ThTcAsN (P4/nmm) / r2SCAN / colour CIELAB (L*): 75 / colour CIELAB (a*): -6 / colour CIELAB (b*): 9 / colour CIELAB (C*): 11
trigonal ZnC2O4·4H2O (P3121, #152) / r2SCAN+SOC / valence spin splitting: 0.00 meV / conduction spin splitting: 0.00 meV
monoclinic Pd5Te8Se2 (Cm, #8) / r2SCAN+rVV10 / electrons per atom (filled shells, Se 4p): 4.4 / band centre from the Fermi level (filled shells, Se 4p): -3.40 eV
Dy4CrGa12 (Im-3m) / r2SCAN / permittivity at 633 nm (ε1): -6.1 / permittivity at 633 nm (ε2): 25
lorenzenite (Na2Ti2Si2O9) / r2SCAN / electron density of states mass: 9.6 m_e / effective density of conduction states at 300 K: 7.4e+20 per cm³ / distance to the next conduction band: 0.00 eV / hole mass: 7.5 m_e / hole density of states mass: 15 m_e / effective density of valence states at 300 K: 1.4e+21 per cm³
LaPdSn2 (P21/m) / r2SCAN (remark: metallic, and in good metals electrons carry most of the heat) / bulk over shear modulus: 2.74 / longitudinal sound speed: 3.86 km/s / transverse sound speed: 1.91 km/s / mean sound speed: 2.14 km/s / Debye temperature: 217 K / minimum lattice thermal conductivity: 0.49 W/(m K)
rhombohedral LaNi3 (R-3m, #166) / r2SCAN / nearest neighbours (Ni–Ni): 2.45 Å / nearest neighbours (La–Ni): 2.89 Å
tetragonal Mg3In6Ga2 (I4/mmm, #139) / r2SCAN / plasma frequency: 5.77 eV / rms Fermi velocity: 10.0 ×10⁵ m/s / resistivity times mean free path: 15.5 ×10⁻¹⁶ Ω m² / lowest plasma frequency: 3.86 eV / highest plasma frequency: 6.52 eV / resistivity times mean free path along best axis: 12.4 ×10⁻¹⁶ Ω m²
monoclinic LaMnTeO6 (C2/c, #15) / r2SCAN+U / other spins edge below the valence band top: 1.69 eV / other spins edge above the conduction band bottom: 1.03 eV
rhombohedral Mg2CoNpO6 (R3, #146) / HSE06 / computed band gap: 2.92 eV
hexagonal CuNbS2 (P63/mmc, #194) / r2SCAN / energy above hull: 86 meV/atom / cohesive energy: 4.98 eV/atom / density: 5.10 g/cm³
monoclinic Ni8B2As (C2/m, #12) / r2SCAN / states at the Fermi level: 0.61 per eV per atom
La6AgAu5 (Immm) / r2SCAN / interband ε2 (3 eV): 4.6 / interband ε2 (5 eV): 9.8
trigonal La4P2Cl3 (P-3m1, #164) / r2SCAN+rVV10 / interband ε2 (3 eV): 3.8 / interband ε2 (5 eV): 3.8
trigonal KAgTeBr6 (P312, #149) / HSE06 / computed band gap: 2.89 eV
tetragonal BaEuI2F2 (P4mm, #99) / r2SCAN+rVV10 / field gradient Vzz (Ba): 5.23 ×10²¹ V/m² / field gradient's asymmetry (Ba): 0.00 / quadrupole coupling size (Ba): 29.8 MHz / highest NQR line (Ba): 14.9 MHz / field gradient Vzz (Eu): 11.2 ×10²¹ V/m² / field gradient's asymmetry (Eu): 0.00